Simulation summary

* HfTa2TiO8 (space group P2/m): PBEsol density of electronic states g(E) within roughly 0.4 eV on either side of the Fermi level 0.403 states/eV per atom, spin polarization near the Fermi level 36.18 %, maximum local spin moment 0.713 μ_B
* Mo2NbSnS8 (space group Amm2, No. 38), -1.6% [001] uniaxial strain: HSE12 density of electronic states g(E) within roughly 0.4 eV on either side of the Fermi level 0.201 states/eV per atom